Simulation summary

compound & system & theory & remark & energy cost of releasing the etch product from the surface into the gas phase [eV] \\
\hline
fluorinated w-ZnO(10-10) (11.9 F/nm²) & reaction Zn(NH3)* + 2 F* → Zn vacancy + ZnF2(NH3)(g) at a top Zn atom (originally bonded to 4 F and 1 O), 1.34 nm² cell & rev-vdW-DF2//r2SCAN+rVV10 & not checked against measurements; the surface is metastable, as it has a lower form & 2.35 \\
beta-ZrF₄ (100) & reaction ZrBr2* + 2 F* → Zr vacancy + ZrF2Br2(g) at a top Zr atom (originally bonded to 6 F), 1.54 nm² cell & RPBE//r2SCAN+rVV10 & not checked against measurements; a state may be metastable & -0.02 \\
amorphous Al2O3 with 7.2 F per nm² & reaction Al(NMe2)3* → Al vacancy + Al(NMe2)3(g) at a top Al atom (originally bonded to 2 O and 2 F), 1.11 nm² cell & ωB97M-V//r2SCAN+rVV10 & not checked against measurements; a state may be metastable; one patch of a glass that a learned potential made; the surface is metastable, as it has a lower form & 3.22 \\
HfF₄(100) surface & reaction Hf(SCH3)2* + 2 F* → Hf vacancy + HfF2(SCH3)2(g) at a top Hf atom (originally bonded to 6 F), 1.52 nm² cell & r2SCAN+rVV10 & not checked against measurements; a state may be metastable & 4.10 \\
NiCl2(10-14) with one added NiCl2 unit & reaction Ni(py)* + 2 Cl* → NiCl2(py)(g) (py = pyridine) at the added Ni atom (originally bonded to 4 Cl), 1.44 nm² cell & rev-vdW-DF2//r2SCAN+rVV10 & not checked against measurements & 1.76 \\
amorphous AlOF & reaction Al(C2H5)2* + F* → Al vacancy + AlF(C2H5)2(g) at a top Al atom (originally bonded to 4 F and 2 O), in a rebuilt form of the surface, 1.39 nm² cell & rev-vdW-DF2//r2SCAN+rVV10 & not checked against measurements; a state may be metastable; one site of one small amorphous model & 3.44 \\
beta-ZrF₄ (-111) & reaction Zr(C2H5)* + 3 F* → Zr vacancy + ZrF3(C2H5)(g) at a top Zr atom (originally bonded to 6 F), 1.80 nm² cell & HSE06-D3(BJ)//r2SCAN+rVV10 & not checked against measurements & 2.47 \\
YF₃(010) surface & reaction Y(Me2amd)* + 2 F* → Y vacancy + YF2(Me2amd)(g) (Me2amd = N,N'-dimethylacetamidinate) at a top Y atom (originally bonded to 8 F), 1.66 nm² cell & ωB97M-V//r2SCAN+rVV10 & not checked against measurements & 5.97 \\